Calculations on Fe on Al's site in α-Al2O3 (R-3c) (charge 0, spin 5/2, about C3 symmetry, nucleus: Al with 6 O at 1.85 to 1.98 Å, 3.47 Å from the atom with the most spin, mean of 3 alike) with HSE06 (remark: the isotropic part lacks core polarization) yield a principal ²⁷Al hyperfine value (smallest in size) of 0.35 MHz, a principal ²⁷Al hyperfine value (middle in size) of 0.46 MHz and a principal ²⁷Al hyperfine value (largest in size) of 2.15 MHz.